DFT results

crystal  system  functional  remark  defect level (-1/-2) above EV of silicon [eV]
a regular Si-Si bond with added NH near the interface of nitrided SiO2 on Si(001)  1.2 Å into the Si from interface 1  hybrid DFT (HSE06)  one site in one model; a metastable level; a lower structure may be missing; this method missed its lab check  0.97